First-principles data

## Al substituting for Ti at the Σ3 (112)[1-10] symmetric tilt grain boundary in rock-salt TiN, most stable site, one solute atom per 0.88 nm²
r2SCAN results
d_min(Al-N) at the Al solute: 1.94 angstrom
d_min(Al-Ti) at the Al solute: 2.47 angstrom
atoms-in-molecules (AIM) charge of the Al solute atom: 2.29 e
Voronoi volume VV of solute Al: 9.8 Å^3